Formula, Symmetry, Functional, VB spin splitting [meV], VB spin-splitting coefficient α [eV Å], Conduction-band spin splitting Δc [meV], Spin-splitting coefficient α for conduction electrons [eV Å]
Cs6US6, R-3, r2SCAN + spin-orbit coupling, 0.00, 0.00, 0.00, 0.00